First-principles data

When a (130)-oriented Ti$_2$GeSi$_3$ surface [C222$_1$] (top layer Ti$_2$GeSi$_3$, then Ti$_2$GeSi$_3$) is calculated with r2SCAN meta-GGA, the work function is 4.14 eV.
We ran r2SCAN with HSE06 band edges on a hydrogen interstitial in BaMo$_4$O$_8$(PO$_4$)$_2$ [I-42m] and found that its emission width at 300 K (hole capture at charge 0) is 0.55 eV.